{"formula": "tetragonal SrUP₂S₈", "sg": "P4₂/mbc", "case": "temperature: 600 K", "xc": "r²SCAN+rVV10", "third- to second-order force ratio F_3/F_2 in percent at classical thermal displacements": 24, "Γ_4ph as a percentage of Γ_total for heat-carrying phonons": 13, "coherences' conductivity κ_C as a percentage of total lattice thermal conductivity": 21}
{"formula": "Zr3N4", "sg": "Pnma", "case": "at 300 K", "xc": "r2SCAN", "third- to second-order force ratio F_3/F_2 in percent at classical thermal displacements": 13, "Γ_4ph as a percentage of Γ_total for heat-carrying phonons": 8, "coherences' conductivity κ_C as a percentage of total lattice thermal conductivity": 13}
{"formula": "PtSO4", "sg": "P42/m", "case": "at 300 K", "xc": "r2SCAN", "third- to second-order force ratio F_3/F_2 in percent at classical thermal displacements": 13, "Γ_4ph as a percentage of Γ_total for heat-carrying phonons": 11, "coherences' conductivity κ_C as a percentage of total lattice thermal conductivity": 1}
{"formula": "rhombohedral platinum cobaltate", "sg": "R3̄m", "case": "temperature: 300 K", "xc": "r²SCAN+U", "third- to second-order force ratio F_3/F_2 in percent at classical thermal displacements": 11, "Γ_4ph as a percentage of Γ_total for heat-carrying phonons": 9, "coherences' conductivity κ_C as a percentage of total lattice thermal conductivity": 0.00}